DFT results

Compound, Space group, System, Theory, Remark, Result
NbRh, "P2/m, monoclinic", "(10-1)-oriented surface, outermost layer a half layer of Nb, subsurface Rh", r2SCAN, -, average surface stress (fxx + fyy)/2 (positive in tension) 1.5 N/m
SrSnTeO6, "P312, trigonal", -, r2SCAN with HSE06 band edges, only lower bounds, p-type pinning level above the valence band edge 1.77 eV; n-type doping limit below the CBM -0.04 eV
LiCuCO3, "P2_1/c, monoclinic", Pm on the Cu site (Pm(Cu)), r2SCAN with HSE06 band edges, further charges may be stable; 4f levels left out, charge-state transition level (+2/+1) referenced to the VBM 1.25 eV; charge-state transition level (+2/+1) under the CBM 2.32 eV; charge-state transition level (+1/0) referenced to the VBM 1.31 eV; charge-state transition level (+1/0) under the CBM 2.26 eV
monoclinic ZrO2, P21/c, Ti on Zr's site next to interstitial O, HSE06, -, "pairing energy (Ti(Zr)⁰ + O(i)⁺² ⇌ (Ti(Zr)-O(i))⁺², positive = bound) 0.40 eV; pairing energy (Ti(Zr)⁰ + O(i)⁺¹ ⇌ (Ti(Zr)-O(i))⁺¹, positive = bound) 0.37 eV; pairing energy (Ti(Zr)⁰ + O(i)⁰ ⇌ (Ti(Zr)-O(i))⁰, positive = bound) 0.04 eV; pairing energy (Ti(Zr)⁰ + O(i)⁻² ⇌ (Ti(Zr)-O(i))⁻², positive = bound) 0.28 eV"
tin(II) oxide carbodiimide, "Pccn, orthorhombic", "O interstitial (O(i)), atomic chemical potentials pinned by the products of host decomposition", r2SCAN with HSE06 band edges, further charges may be stable, formation energy ΔEf with the Fermi level at the center of the bandgap 0.92 eV
NaDyNiWO6, "P2_1, monoclinic", "(001)-oriented surface, outermost layer a half layer of Na2O2, subsurface 2 O, from the bulk band edges", r2SCAN+U, 4f levels left out, valence band maximum below the vacuum level 5.22 eV
inverse spinel magnesium gallate, "Imma, orthorhombic", "F on the O site (F(O)), Wyckoff position 8h (0, 0.01, 0.24)", HSE06, -, charge-state transition level (+1/0) referenced to the VBM 4.51 eV; charge-state transition level (+1/0) under the CBM 0.04 eV
rutile titanium dioxide, "P4_2/mnm, tetragonal", Al-Ga pair (Al(Ti)–Ga(Ti)), HSE06, sensitive to the host's soft mode; the host may rearrange around Al_Ti–Ga_Ti(+1), charge-state transition level (+1/0) referenced to the VBM 0.42 eV; charge-state transition level (+1/0) under the CBM 2.96 eV
manganese(II) hexafluoroarsenate, "P-1, triclinic", -, r2SCAN+U+rVV10, -, total magnetic moment per atom 0.00 μB/atom
ordered In0.25Ga0.75N, "P3m1, trigonal", "C on the N site (C(N)), 1b site (1/3, 2/3, 0.44)", HSE06, further charges may be stable, charge-state transition level (0/−1) referenced to the VBM 0.47 eV; charge-state transition level (0/−1) under the CBM 1.38 eV
V10Si6C, P-31m, "(10-10) surface, ending in 2 Si over 2 V", r2SCAN, -, work function Φ 4.79 eV
Ti5Te, "Cmmm, orthorhombic", "(110)-oriented surface, outermost layer a half layer of Te, subsurface Ti", r2SCAN, -, work function Φ 3.73 eV
SrHf(AsO4)2, "C2/m, monoclinic", "(11-2)-oriented surface, outermost layer O, subsurface O and O", r2SCAN, -, outward relaxation of surface O atoms relative to the slab center -0.23 Å
Sb2Te2S, R-3m, "(0001) surface, ending in Te over Sb, from the bulk band edges", HSE06, -, EA 4.32 eV
Ca2ZrO4, "Pbam, orthorhombic", "(110)-oriented surface, outermost layer Ca, subsurface O, from the bulk band edges", HSE06, -, valence band maximum below the vacuum level 5.19 eV
GeSiSe3, "C2/m, monoclinic", Se-on-Si antisite (Se(Si)), r2SCAN+rVV10 with HSE06 band edges, further charges may be stable, charge-state transition level (−1/−2) referenced to the VBM 0.71 eV; charge-state transition level (−1/−2) under the CBM 0.83 eV
monoclinic HfO2, P21/c, Ca on Hf's site next to Lu on Hf's site, HSE06, the host may rearrange around Ca_Hf–Lu_Hf(-1), metastable charge-state transition level (−1/−2) referenced to the VBM 2.03 eV; metastable charge-state transition level (−1/−2) under the CBM 3.66 eV
BaCoRhGe2, I-4m2, "(001) surface, ending in half a plane of Ba over Ge", r2SCAN, -, atom-projected moment m of the Co atoms closest to the surface 0.66 μB
ordered W0.5Mo0.5S2, "P-3m1, trigonal", "Mo vacancy (V(Mo)), in the growth regime where the defect forms most readily", r2SCAN+rVV10 with HSE06 band edges, -, formation energy ΔEf with the Fermi level at the center of the bandgap 4.09 eV
Ge(SO3)2, "P2_1/c, monoclinic", As on the Ge site (As(Ge)), r2SCAN with HSE06 band edges, -, "spectral width of the emission at room temperature (h⁺ capture, initial q = -1) 0.71 eV"
BaZn(BO3)F, "P-6, hexagonal", "(11-20)-oriented surface, outermost layer O, subsurface BaZnBF, from the bulk band edges", r2SCAN, -, valence band maximum below the vacuum level 6.65 eV
delafossite YCuO2, R-3m, interstitial O, r2SCAN with HSE06 band edges, further charges may be stable, no. of unpaired e⁻ (charge 0) 2; no. of unpaired e⁻ (charge -1) 1; no. of unpaired e⁻ (charge -2) 0.00
alpha-cobalt sulfate, -, "(001)-oriented surface, outermost layer a half layer of Co, subsurface O", r2SCAN+U, -, atom-projected moment m of the Co atoms closest to the surface 2.49 μB
B-tantalum pentoxide, "C2/c, monoclinic", "(100)-oriented surface, outermost layer O, subsurface Ta", r2SCAN, -, ESS − EV (filled surface states) 1.64 eV; average surface stress (fxx + fyy)/2 (positive in tension) 0.6 N/m